DFT results

| compound | space group | functional | energy relative to the C2 ordering with 56% unlike pairs [meV/atom] |
|---|---|---|---|
| MgO3Zn2 | Imm2 | MACE-MPA-0 (machine-learned potential) | 1.033 |